First-principles data

* Fe-Cu-Pt-Ni compound Fe2CuPt3Ni2 (Pmmm, orthorhombic): GGA-PBE (remark: not the ground state) calculated band gap 0.00 eV
* silver cobalt oxide (AgCoO2) (P6_3mc, hexagonal): BLYP calculated band gap 0.00 eV